Calculations on Ge–Sb–Se glass (12 at.% Ge, 19 at.% Sb and 69 at.% Se) with r2SCAN+D3 (remark: a learned potential made the glass) yield a calculated band gap excluding tail states of 1.70 eV.